* Co4 P1 Si3 Y2 in P4mm, No. 99, ferromagnetic configuration: SOGGA net magnetization 0.06 μB/atom